First-principles data

crystal, space group, system, method, remark, result, observed
La2Rh4AlGe3, P-4m2, "neutral Rh-on-Ge antisite (5-fold site), 30-atom cell, from the pure elements", PET-OMAD-S (machine-learned potential), -, defect formation energy 1.88 eV, -
Ni4Al, I4/m, -, EAM (force field), -, elastic constant C44 123.1 GPa; Poisson's ratio (Hill average) 0.331; longitudinal speed of sound in a polycrystal 5.721 km/s; transverse speed of sound in a polycrystal 2.878 km/s; elastic Debye temperature 432.2 K, -
tetragonal BaMgBiF(100) surface, P4/nmm, t_film = 7.0 Å, r2SCAN+D3(BJ)-ATM, -, ionization energy 3.32 eV, -
chalcopyrite CuAlSe₂, -, "nickel dopant on an aluminum site (NiAl), sublattice concentration 1/10", DD-RSH-CAM, "doubtful: the moment doesn't fit the electron count, so bands are partly filled on this k-mesh", calculated widest gap near the Fermi level 2.191 eV; calculated gap between filled and empty levels 0.000 eV; net spin moment of the cell 2.75 μB; largest spin moment on one atom 1.781 μB, "undoped CuAlSe2 (chalcopyrite, I-42d): band gap = 2.67 eV"